V_O near the interfaces of a HfO2/SiO2 bilayer on Si(110) (2.0 Å into the amorphous SiO2 from interface 3, the second interface of SiO2 with HfO2, total charge +1, reaction: H in the O vacancy → the vacancy + H on a nearby anion) was studied in HSE06 + transition-state theory with a kT/h prefactor (remark: one path at one site in one model; the products have a lower arrangement; not checked against measurements), where its log10 kr (s⁻¹, ZPE-corrected, T = 125 °C) equals 9.0 and its log10 kr (s⁻¹, ZPE-corrected, T = 400 °C) equals 10.8.
(CH3)2NNH2 on MeCp-covered Ru(0001) (MeCp coverage 1.9 nm⁻²) (lateral cell area: 1.59 nm²) was studied in optB88-vdW//rev-vdW-DF2 (remark: the same calculation in rev-vdW-DF2 missed its lab check on clean surfaces; the clean surface's cell may differ in width), where its adsorption energy relative to that on the clean surface (positive = destabilized) equals 0.49 eV.
Hf on W's site at the 1/2⟨111⟩ 71° mixed dislocation in W (Im-3m) (Burgers vector 1/2⟨111⟩, line along ⟨111⟩, glide plane (110), one defect per 8.2 Å of line) was studied in PBEsol (remark: the same calculation in r2SCAN missed its lab check), where its Eb to the dislocation, positive if attractive equals 0.70 eV.
The reaction SnH2* → Sn* + H2(g) (elimination from an adsorbed fragment; the group's H leaves with one of its own H atoms) bridging the two atoms of one dimer (Ge and Ge) on otherwise H-covered Si(001)-2×1, with its top layer of Ge (2.36 nm² cell) was studied in r²SCAN+rVV10 (remark: not checked against measurements), where its ΔE_rxn (to separated products) equals 0.17 eV.
Within rev-vdW-DF2//r²SCAN+rVV10, the reaction Ca* + F* + Ga(NMe2)3(g) → Ca(NMe2)* + GaF(NMe2)2(g) at a top Ca atom (originally bonded to 7 F) on CaF2 (111) surface (A = 1.52 nm² per surface cell) (remark: not checked against measurements) is found to have a reaction energy for uptake of the ligand of 1.50 eV.
A Ga atom (bonded to 3 C, and to N of the surface) of intact adsorbed GaMe3 on NH2/NH-terminated β-Si3N4(10-10) with 4.5 NH2 nm⁻² and 4.5 NH nm⁻² (surface coverage 0.76 nm⁻²) was studied in r²SCAN ΔSCF on r²SCAN+rVV10 geometries (remark: its lab check passed, but had no case like this; its calibration, in a metal, may not carry over), where its EB(Ga 2p3/2) (adsorbate-free surface E_vac = 0, calibrated to one experimental line) equals 1120.42 eV.
EtSH adsorbed on TiN(111), with a full layer of F in the places of the next N (not dissociated, surface concentration 1.08E14 cm-2) was studied in r²SCAN+rVV10 (remark: an idealized termination), where its net Bader charge of the adsorbate equals 0.02 e and its adsorbate-induced work-function shift, Δφ equals 0.19 eV.
Within HSE06, Hg replacing Al in alpha-aluminium oxide (R-3c, No. 167) (charge +1, spin 1, about C3 symmetry, nucleus: Al with 6 O at 1.84 to 1.98 Å, 3.27 Å from the atom with the most spin, mean of 3 alike) (remark: the isotropic part lacks core polarization) is found to have a principal ²⁷Al hyperfine coupling of smallest magnitude of -2.72 MHz, a ²⁷Al principal hyperfine constant Aii (middle in magnitude) of -3.61 MHz and a largest-magnitude principal value of the ²⁷Al hyperfine tensor of -3.90 MHz.